Simulation summary

compound, system, theory, remark, Ni 2p3/2 chemical shift referenced to the substrate's own Ni 2p3/2 line [eV]
"bare NiSi(010), in the setting Pnma, whose b is the shortest axis", "surface Ni atom (bonded to 4 Si, and to C and Co of the adsorbate; level with the adsorbate-free surface's top heavy atom) beside intact adsorbed CoCp(CO)2, coverage 0.89 per nm²", RPBE ΔSCF on r²SCAN+rVV10 geometries, "its lab check passed, but had no case like this; the thin slab distorts; the surface is metastable, as it has a lower form; partly dissociated, with a bond stretched by over 18%; a bond of the surface opens", -0.21